DFT results

| Compound | Symmetry | Theory | Result |
|---|---|---|---|
| GeIKO6 | P312 | r²SCAN | O-site Vzz 13.7 ×10²¹ V/m²; O quadrupolar asymmetry parameter ηQ 0.63; O quadrupolar coupling magnitude 8.48 MHz; frequency of the uppermost O NQR line 2.39 MHz |
| Cs4NpO5 | I4/m | r2SCAN+rVV10 | ΔE_hull 0.0 meV per atom; atomization energy per atom 4.60 eV per atom; calculated density 5.76 g/cm3; ΔEf with SOC -2.400 eV per atom |
| AgAu3Ba2Sb4 | P-4m2 | r2SCAN+rVV10 | optical reflectivity R at 450 nm 49 %; optical reflectivity R at 550 nm 45 %; optical reflectivity R at 633 nm 43 %; optical reflectivity R at 650 nm 43 % |
| Ca2ScHfAs4 | P2/m | r²SCAN | ⟨V_Bader⟩(Ca) 13.8 Å³; ⟨V_Bader⟩(Sc) 11.2 Å³; ⟨V_Bader⟩(Hf) 14.3 Å³; ⟨V_Bader⟩(As) 32.8 Å³ |
| BaS3Th | Pnma | r2SCAN+rVV10 | normalized first moment of the occupied S 3p projected density of states about the VBM -1.61 eV |
| O47W17 | P2/m | r2SCAN+U | occupation n_5d per W atom 3.1; band center ε_5d − EF of occupied W states -6.41 eV; occupation n_2p per O atom 4.8; band center ε_2p − EF of occupied O states -5.34 eV |
| Au2Ga2HfSc | P-6m2 | r²SCAN | CIELAB lightness L* 77; a* coordinate in CIELAB color space -1; b* value 7; CIELAB chroma C* 7 |
| Sb3Si3Ti10 | P-62m | r²SCAN | interband contribution to ε2 at 0.5 eV 63; interband contribution to ε2 at 0.75 eV 39; interband contribution to ε2 at 1 eV 32; interband contribution to ε2 at 1.25 eV 32; interband contribution to ε2 at 1.5 eV 30; interband contribution to ε2 at 2 eV 22 |
| CrIn3O6 | R-3 | r2SCAN+U | single-crystal elastic constant C15 13.4 GPa |
| C6H12CaMnO12 | C2/c | r2SCAN+U+rVV10 | average electron effective mass 1.70 m₀ |
| PdSi2Ti2 | C2/m | r²SCAN | optical reflectivity R at 450 nm 47 %; optical reflectivity R at 550 nm 50 %; optical reflectivity R at 633 nm 52 %; optical reflectivity R at 650 nm 53 % |
| As4La5N | I4 | r2SCAN+rVV10 | average Bader charge of La 1.68 e; average Bader charge of As -1.66 e; average Bader charge of N -1.78 e |